Calculations on TlBeF3 (Pm-3m) with DFT (PBE) yield a net spin moment of 0.00 μB per atom.